At the r2SCAN level, ScAg5Zn6 (space group Immm) shows a PDOS(E_F) of scandium 3d orbitals per eV per atom of Sc of 1.13, a PDOS(E_F) of silver 4d orbitals per eV per atom of Ag of 0.050 and a PDOS(E_F) of zinc 3d orbitals per eV per atom of Zn of 0.006.
According to r2SCAN, BiAgTi₄ (space group Cmmm, orthorhombic) has a PDOS(E_F) of titanium 3d orbitals per eV per atom of Ti of 0.70, a PDOS(E_F) of silver 4d orbitals per eV per atom of Ag of 0.036, a PDOS(E_F) of bismuth 6s orbitals per eV per atom of Bi of 0.006 and a PDOS(E_F) of bismuth 6p orbitals per eV per atom of Bi of 0.070.
At the r2SCAN level, Al₂ZnPd₄La (space group R3̄m, rhombohedral) shows a PDOS(E_F) of lanthanum 5d orbitals per eV per atom of La of 0.76, a PDOS(E_F) of lanthanum 4f orbitals per eV per atom of La of 0.080, a PDOS(E_F) of palladium 4d orbitals per eV per atom of Pd of 0.17, a PDOS(E_F) of zinc 3d orbitals per eV per atom of Zn of 0.009 and a PDOS(E_F) of aluminum 3p orbitals per eV per atom of Al of 0.48.
According to r2SCAN, Ga₂CuRh₄V (space group P4/mmm, tetragonal) has a PDOS(E_F) of vanadium 3d orbitals per eV per atom of V of 0.84, a PDOS(E_F) of rhodium 4d orbitals per eV per atom of Rh of 0.41, a PDOS(E_F) of copper 3d orbitals per eV per atom of Cu of 0.13, a PDOS(E_F) of gallium 4s orbitals per eV per atom of Ga of 0.012 and a PDOS(E_F) of gallium 4p orbitals per eV per atom of Ga of 0.086.
According to r2SCAN, SrCaPt4 (space group F-43m) has a PDOS(E_F) of strontium 4d orbitals per eV per atom of Sr of 0.35, a PDOS(E_F) of calcium 3d orbitals per eV per atom of Ca of 0.23 and a PDOS(E_F) of platinum 5d orbitals per eV per atom of Pt of 0.60.
At the r2SCAN level, RhPtZnIn (space group Pmmm) shows a PDOS(E_F) of rhodium 4d orbitals per eV per atom of Rh of 0.41, a PDOS(E_F) of platinum 5d orbitals per eV per atom of Pt of 0.14, a PDOS(E_F) of zinc 3d orbitals per eV per atom of Zn of 0.008, a PDOS(E_F) of indium 5s orbitals per eV per atom of In of 0.044 and a PDOS(E_F) of indium 5p orbitals per eV per atom of In of 0.19.
According to r2SCAN, CuSr₂Ge (space group P2₁/m, monoclinic) has a PDOS(E_F) of strontium 4d orbitals per eV per atom of Sr of 0.40, a PDOS(E_F) of copper 3d orbitals per eV per atom of Cu of 0.058, a PDOS(E_F) of germanium 4s orbitals per eV per atom of Ge of 0.019 and a PDOS(E_F) of germanium 4p orbitals per eV per atom of Ge of 0.42.
According to r2SCAN, YSc3Zn8 (space group P3m1) has a PDOS(E_F) of yttrium 4d orbitals per eV per atom of Y of 1.29, a PDOS(E_F) of scandium 3d orbitals per eV per atom of Sc of 1.60 and a PDOS(E_F) of zinc 3d orbitals per eV per atom of Zn of 0.016.